Calculated properties

Rh (Fm-3m, No. 225), C-O interstitial pair, supercell size: 108 sites
functional: RPBE on rescaled r2SCAN geometries
remark: not checked against measurements; may not be converged with the cell's size; only an order of magnitude, with no vibrational entropy
log₁₀ K_pair at 100 °C (dilute-limit equilibrium ratio of pair concentration to the product of isolated-solute concentrations, all per host atom): 1.4
log₁₀ K_pair at 400 °C (dilute-limit equilibrium ratio of pair concentration to the product of isolated-solute concentrations, all per host atom): 1.3

Cu (Fm-3m), Co-F pair (Co on Cu's site and F on Cu's site), 108-site supercell
functional: RPBE on rescaled r2SCAN geometries
remark: not checked against measurements; only an order of magnitude, with no vibrational entropy
log₁₀ K_pair at 100 °C (dilute-limit equilibrium ratio of pair concentration to the product of isolated-solute concentrations, all per host atom): 0.7
log₁₀ K_pair at 400 °C (dilute-limit equilibrium ratio of pair concentration to the product of isolated-solute concentrations, all per host atom): 0.6

Ru (P6<sub>3</sub>/mmc), defect pair of interstitial oxygen and off-center fluorine substituting for ruthenium, 96-site supercell
functional: RPBE on rescaled r2SCAN geometries
remark: not checked against measurements; may include binding to the vacancy beside F; the interaction reaches far, so further shells and periodic images may matter; only an order of magnitude, with no vibrational entropy
log₁₀ K_pair at 100 °C (dilute-limit equilibrium ratio of pair concentration to the product of isolated-solute concentrations, all per host atom): 27.4
log₁₀ K_pair at 400 °C (dilute-limit equilibrium ratio of pair concentration to the product of isolated-solute concentrations, all per host atom): 15.0

Mo (Im-3m, No. 229), H-O interstitial pair, supercell size: 108 sites
functional: RPBE on rescaled r2SCAN geometries
remark: not checked against measurements; only an order of magnitude, with no vibrational entropy
log₁₀ K_pair at 100 °C (dilute-limit equilibrium ratio of pair concentration to the product of isolated-solute concentrations, all per host atom): 3.4
log₁₀ K_pair at 400 °C (dilute-limit equilibrium ratio of pair concentration to the product of isolated-solute concentrations, all per host atom): 2.2